Formula & Space group & System & Functional & Remark & E$_{surf}$ [J/m²] & experimental value \\
\hline
Bi$_{2}$Se$_{3}$ & Pnma, orthorhombic & (001) surface plane, film 11.4 angstroms in thickness & LDA & doubtful: it includes the strain energy of another functional's geometry & 0.37 & - \\
Ru & - & (10-10) surface plane, film 18.8 angstroms in thickness & LDA (VWN) & doubtful: it includes the strain energy of another functional's geometry & 3.60 & - \\
niggliite (SnPt) & - & (11-20) surface plane, film 4.1 angstroms in thickness & GGA-PBEsol & - & 1.05 & - \\
InGaNSb & P3m1 & (11-20) surface, 3.9 Å film & vdW-DF-C09 & doubtful: it includes the strain energy of another functional's geometry & 0.42 & - \\
LaAgOS & P4/nmm & (100) surface, 8.1 Å film & GGA-PBEsol & - & 0.93 & - \\
Sn$_{3}$Te$_{2}$ & P2$_{1}$/m, monoclinic & (010) surface plane, film 6.0 angstroms in thickness & GGA-PBE & - & 0.21 & - \\
CuAu$_{2}$ & P-3m1, trigonal & (0001) surface plane, film 6.7 angstroms in thickness & r²SCAN & doubtful: it includes the strain energy of another functional's geometry & 0.78 & - \\
Ga$_{6}$P$_{3}$Sb$_{2}$As & C2, monoclinic & (100) surface plane, film 6.1 angstroms in thickness & PBE+D3(BJ) & doubtful: it includes the strain energy of another functional's geometry & 0.80 & - \\
rutile-type ZrO$_{2}$ & - & (100) surface plane, film 7.4 angstroms in thickness & GGA-PBEsol & - & 1.32 & ZrO2 (monoclinic, P21/c): mean surface energy = 3.4 J/m² (surface enthalpy, anhydrous surface, averaged over facets, calorimetry on nanoparticles) \\
NiCoFe & C2/m, monoclinic & (100) surface plane, film 5.9 angstroms in thickness & MEAM (force field) & - & 1.79 & - \\
NiFe & P-6m2, hexagonal & (11-20) surface plane, film 5.0 angstroms in thickness & PET-OMat-S (machine-learned potential) & - & 2.34 & - \\
cubic InN & - & (110) surface plane, film 10.6 angstroms in thickness & r2SCAN+D3(BJ) & doubtful: it includes the strain energy of another functional's geometry & 1.72 & - \\